Computed values

Calculations on a neutral Ga-on-Sc antisite (GaSc) in Sc3PtGa5 (space group P-62m, #189) (pure-element reservoirs, 27-atom supercell) with r²SCAN+SOC (remark: doubtful: it includes the strain energy of another functional's geometry) yield a defect formation enthalpy ΔHf of 2.56 eV.
Calculations on a neutral Al-on-As antisite (site 5 of 5) in In4Al2PAs5 (space group P3m1) (36-atom cell, from the pure elements) with r2SCAN yield a defect formation enthalpy ΔHf of 2.93 eV.
With r²SCAN+SOC, we obtain for a neutral missing vanadium atom (Va_V) (next to 8 V) in V3Ir (space group Fm-3m, #225) (32-atom supercell, V-rich conditions) a defect formation enthalpy ΔHf of 1.87 eV.
With HSE06, we obtain for a neutral missing Zn atom (VZn) (site 1 of 3) in Mg3CdZn3O7 (space group Cm, #8) (pure-element reservoirs, 28-atom supercell) (remark: doubtful: it includes the strain energy of another functional's geometry) a defect formation enthalpy ΔHf of 6.89 eV.
With PBEsol, we obtain for a neutral Ta-on-Nb antisite (TaNb) in Hf2TaNbC4 (space group R-3m, #166) (pure-element reservoirs, 32-atom supercell) a defect formation enthalpy ΔHf of -0.19 eV.
With PET-OMat-S (machine-learned potential), we obtain for a neutral Zn-on-Hf antisite (ZnHf) in ScHfZn2 (space group P4/mmm, #123) (pure-element reservoirs, 32-atom supercell) a defect formation enthalpy ΔHf of 0.37 eV.
With HSE06, we obtain for a neutral Ti-on-Sc antisite (TiSc) (site 2 of 4) in Sc4HfTiO10 (space group Cm, #8) (pure-element reservoirs, 48-atom supercell) (remark: doubtful: it includes the strain energy of another functional's geometry) a defect formation enthalpy ΔHf of 1.92 eV.
With PET-MAD-S 1.6 (machine-learned potential), we obtain for a neutral Ti-on-Ta antisite (TiTa) in Ba3Ta2TiO9 (space group P-3m1, #164) (pure-element reservoirs, 45-atom supercell) a defect formation enthalpy ΔHf of -1.48 eV.
With rVV10, we obtain for a neutral Te-on-Ca antisite (site 2 of 2) in Ca3Sb2S4Te2 (space group C2/m) (33-atom cell, from the pure elements) a defect formation enthalpy ΔHf of 5.60 eV.
Calculations on a neutral missing Cu atom (VCu) (site 1 of 2) in Pt3Cu4 (space group R3, #146) (28-atom supercell, Pt-rich conditions) with mBEEF (remark: doubtful: it includes the strain energy of another functional's geometry) yield a defect formation enthalpy ΔHf of 1.14 eV.
With BLYP, we obtain for a neutral Pb-on-Ca antisite in CaPbTi2O6 (space group P4mm) (40-atom cell, from the pure elements) (remark: doubtful: it includes the strain energy of another functional's geometry) a defect formation enthalpy ΔHf of 4.33 eV.
With PBEsol, we obtain for a neutral missing O atom (VO) (site 3 of 4) in Ba3ZrTa2O9 (space group P4/mmm, #123) (pure-element reservoirs, 30-atom supercell) a defect formation enthalpy ΔHf of 6.75 eV.
Calculations on a neutral Si-on-Sn antisite (SiSn) (site 1 of 3) in Sn3Si5 (space group Pmm2, #25) (32-atom supercell, Si-rich conditions) with LDA (remark: doubtful: it includes the strain energy of another functional's geometry) yield a defect formation enthalpy ΔHf of 0.34 eV.
With PET-OMat-S (machine-learned potential), we obtain for a neutral S-on-Se antisite (SSe) (site 2 of 3) in Ta2Mo2S5Se3 (space group P3m1, #156) (pure-element reservoirs, 48-atom supercell) (remark: doubtful: it includes the strain energy of another functional's geometry) a defect formation enthalpy ΔHf of -0.26 eV.
With r2SCAN, we obtain for a neutral Ni-on-Ti antisite (NiTi) (9-fold site) in HfTi2Ni2Si3 (space group Pm, #6) (pure-element reservoirs, 32-atom supercell) a defect formation enthalpy ΔHf of 0.89 eV.
With r2SCAN, we obtain for a neutral Si vacancy (site 1 of 2) in Y8Si5As (space group I-4) (28-atom cell, from the pure elements) a defect formation enthalpy ΔHf of 2.77 eV.
With PET-OMat-S (machine-learned potential), we obtain for a neutral Se-on-As antisite (SeAs) in Y4AsPSe2 (space group P2/m, #10) (pure-element reservoirs, 32-atom supercell) a defect formation enthalpy ΔHf of -0.30 eV.
Calculations on a neutral Zr interstitial in HfZr2TaSe8 (space group C2/m) (24-atom cell, from the pure elements) with HSE06+D3(BJ) (remark: doubtful: it includes the strain energy of another functional's geometry) yield a defect formation enthalpy ΔHf of -2.31 eV.
Calculations on a neutral Au vacancy (next to 1 Zn) in Ba6PtAu2Zn (space group R3) (30-atom cell, from the pure elements) with PBEsol yield a defect formation enthalpy ΔHf of 1.36 eV.
With LDA, we obtain for a neutral missing Pt atom (VPt) in PtAl4Si (space group P4/mmm, #123) (pure-element reservoirs, 24-atom supercell) (remark: doubtful: it includes the strain energy of another functional's geometry) a defect formation enthalpy ΔHf of 4.72 eV.
With MACE-MPA-0 (machine-learned potential), we obtain for a neutral missing O atom (VO) (site 2 of 4) in Mg2ZnO3 (space group Cmmm, #65) (pure-element reservoirs, 48-atom supercell) (remark: doubtful) a defect formation enthalpy ΔHf of 6.02 eV.
Calculations on a neutral missing Ni atom (VNi) (site 2 of 3) in Ca2MnNi4As3 (space group P-4m2, #115) (pure-element reservoirs, 30-atom supercell) with LDA (remark: not the ground state; doubtful: it includes the strain energy of another functional's geometry) yield a defect formation enthalpy ΔHf of 0.88 eV.
Calculations on a neutral missing In atom (VIn) in Ba2In2O5 (barium indate) (space group C2/c, #15) (pure-element reservoirs, 36-atom supercell) with PBEsol yield a defect formation enthalpy ΔHf of 6.79 eV.
With HSE06, we obtain for a neutral Sc-on-Al antisite (ScAl) in ScFe2Al4 (space group I4/mmm, #139) (pure-element reservoirs, 28-atom supercell) (remark: doubtful: it includes the strain energy of another functional's geometry) a defect formation enthalpy ΔHf of 1.04 eV.
Calculations on a neutral interstitial He atom (He_i) in Ba5Ca (space group P4/mmm, #123) (24-atom supercell, Ca-rich conditions) with r2SCAN yield a defect formation enthalpy ΔHf of 0.69 eV.
Calculations on a neutral O interstitial in W2CrTeO12 (space group P1) (32-atom cell, from the pure elements) with HSE06 yield a defect formation enthalpy ΔHf of 1.55 eV.
Calculations on a neutral Fe-on-Sb antisite (FeSb) in Ti2FeCoSb2 (space group P-4m2, #115) (pure-element reservoirs, 24-atom supercell) with PET-OMat-S (machine-learned potential) yield a defect formation enthalpy ΔHf of 2.94 eV.
With LDA, we obtain for the neutral N self-interstitial (N_i) in Sc5InN6 (space group Pmmm, #47) (pure-element reservoirs, 48-atom supercell) (remark: doubtful: it includes the strain energy of another functional's geometry) a defect formation enthalpy ΔHf of 2.55 eV.
With PBEsol, we obtain for a neutral Ga-on-P antisite (GaP) (next to 2 B) in InGaBP3 (space group Imm2, #44) (pure-element reservoirs, 30-atom supercell) a defect formation enthalpy ΔHf of 0.57 eV.
Calculations on a neutral Ti-on-Mo antisite (TiMo) in Ti4NbMo3C4 (space group R3m, #160) (pure-element reservoirs, 24-atom supercell) with PET-OMAD-S (machine-learned potential) yield a defect formation enthalpy ΔHf of -0.78 eV.
Calculations on a neutral Zr-on-Hf antisite in HfZrO2Se2 (space group Pmm2) (24-atom cell, from the pure elements) with PET-OMat-S (machine-learned potential) yield a defect formation enthalpy ΔHf of 0.10 eV.
Calculations on a neutral interstitial Cu atom (Cu_i) in Ba4Bi2O (space group P21/m, #11) (pure-element reservoirs, 28-atom supercell) with PBEsol (remark: doubtful) yield a defect formation enthalpy ΔHf of 1.22 eV.